Simulation summary

crystal; case; method; remark; result
the reaction Ti(N(CH3)2)2Cl2* + SiCl3* → Ti(N(CH3)2)2Cl* + SiCl4* on Si/Ti-terminated Ti5Si3(0001); -; harmonic transition-state theory on rev-vdW-DF2; "this method missed its lab check on barriers; the program warned about an electronic state; the barrier may be far too high, as the path may not begin at the reactant's lowest pose; further bonds break past the saddle"; "log10 of the forward rate constant in s⁻¹ (200 °C, per site at unit coverages) -5.1; log10 of the forward rate constant in s⁻¹ (300 °C, per site at unit coverages) -2.0; log10 of the forward rate constant in s⁻¹ (400 °C, per site at unit coverages) 0.2; log10 of the backward rate constant in s⁻¹ (300 °C, per site at unit coverages) 6.1"
reaction Rh(acac)(cod)* → Rh(cyclo[CH2CH2CHCHCH2CHCHCH])(acac)* + H* on Rh(211) precovered with 4.5 Si per nm²; 1.78 nm² cell, acac: acetylacetonate, cod: 1,5-cyclooctadiene; harmonic transition-state theory on r2SCAN+rVV10//rev-vdW-DF2; "the same calculation in rev-vdW-DF2 missed its lab check on clean surfaces' barriers; the slab's lower magnetic state isn't used; may be too fast, as any rise to the separated fragments isn't counted"; "log10 of the forward rate constant in s⁻¹ (200 °C) 3.9; log10 of the forward rate constant in s⁻¹ (300 °C) 5.5; log10 of the forward rate constant in s⁻¹ (400 °C) 6.6; log10 of the reaction probability per collision from the gas (300 °C) 0.0"
reaction Ir(MeCp)(cod)* → Ir(MeCp)* + cod* on Ir(111) precovered with 5.6 NH per nm²; 1.61 nm² cell, cod: 1,5-cyclooctadiene; harmonic transition-state theory on optB88-vdW//rev-vdW-DF2; "the same calculation in rev-vdW-DF2 missed its lab check on clean surfaces' barriers; the layer has a lower arrangement that the search missed; the search may have missed a lower arrangement of the layer; the path may rise further; only an estimate, as no saddle converged; may be too fast, as any rise to the separated fragments isn't counted"; "log10 of the forward rate constant in s⁻¹ (200 °C) -9.2; log10 of the forward rate constant in s⁻¹ (300 °C) -5.2; log10 of the forward rate constant in s⁻¹ (400 °C) -2.3; log10 of the reaction probability per collision from the gas (300 °C, if the layer doesn't block it) -12.4"
reaction Al(CH3CH(CH2)CH3)F2* → Al(CH3CH(CH2)CH3)F* + F* on Al-terminated D023-ZrAl3(110); -; harmonic transition-state theory on optB88-vdW//rev-vdW-DF2; the same calculation in rev-vdW-DF2 missed its lab check on barriers; "log10 of the forward rate constant in s⁻¹ (200 °C) 8.1; log10 of the forward rate constant in s⁻¹ (300 °C) 9.0; log10 of the forward rate constant in s⁻¹ (400 °C) 9.6; log10 of the backward rate constant in s⁻¹ (300 °C, per site at unit coverages) 11.1; log10 of the reaction probability per collision from the gas (300 °C) 0.0"
reaction Hf(CH3)2(Cp)* → Hf(CH3)(Cp)* + CH3* on Hf/N-terminated HfN(100); -; harmonic transition-state theory on rev-vdW-DF2; "this method missed its lab check on barriers; the saddle has no imaginary mode on a rigid slab"; "log10 of the forward rate constant in s⁻¹ (200 °C) 5.0; log10 of the forward rate constant in s⁻¹ (300 °C) 6.3; log10 of the forward rate constant in s⁻¹ (400 °C) 7.2; log10 of the backward rate constant in s⁻¹ (300 °C, per site at unit coverages) 7.0"
the reaction RhCl3* → RhCl2* + Cl* on Si-terminated MnP-type RhSi(011) (axes b < a < c) precovered with 7.6 Cl per nm²; 1.58 nm² cell; harmonic transition-state theory on RPBE//rev-vdW-DF2; "the layer rearranges into a higher form than its reference, and a lower one may exist; an adsorbed state may be short-lived; may be too fast, as any rise to the separated fragments isn't counted; the reactant is unbound in this method, so this means little"; "log10 of the forward rate constant in s⁻¹ (200 °C) 10.1; log10 of the forward rate constant in s⁻¹ (300 °C) 10.5; log10 of the forward rate constant in s⁻¹ (400 °C) 10.9"
the reaction Zr(CH3O)(MeCp)2(CH3)* + H* → Zr(CH3O)(MeCp)2* + CH4* on Si-terminated ZrSi2(021) (axes c < a < b); -; harmonic transition-state theory on rev-vdW-DF2; "this method missed its lab check on barriers; the saddle is only one stage's, and another may be higher; DFT didn't follow the whole path"; "log10 of the forward rate constant in s⁻¹ (200 °C, per site at unit coverages) -3.2; log10 of the forward rate constant in s⁻¹ (300 °C, per site at unit coverages) -0.2; log10 of the forward rate constant in s⁻¹ (400 °C, per site at unit coverages) 1.8; log10 of the backward rate constant in s⁻¹ (300 °C, per site at unit coverages) -5.0"
reaction Ru(acac)3* + O* → Ru(CH3C(O)CHC(CH2)O)(acac)2* + OH* on Ru(10-15) precovered with 5.9 O per nm²; 1.69 nm² cell, acac: acetylacetonate; harmonic transition-state theory on RPBE//rev-vdW-DF2; "the layer rearranges into a higher form than its reference, and a lower one may exist; the search may have missed a lower arrangement of the layer; may be too fast, as any rise to the separated fragments isn't counted"; "log10 of the forward rate constant in s⁻¹ (200 °C, per site at unit coverages) 1.5; log10 of the forward rate constant in s⁻¹ (300 °C, per site at unit coverages) 3.4; log10 of the forward rate constant in s⁻¹ (400 °C, per site at unit coverages) 4.8"